PtTa2S6 (C2/m)
functional: r2SCAN meta-GGA
density: 6.32 g/cc
energy relative to the most stable decomposition products: 6 meV/atom
cohesive energy Ec: 5.36 eV per atom
density of states at the Fermi level: 0.11 per eV per atom

CrVO4-type VPO4 (Cmcm)
functional: r2SCAN meta-GGA
density: 3.77 g/cc
energy relative to the most stable decomposition products: -53 meV/atom
cohesive energy Ec: 5.79 eV per atom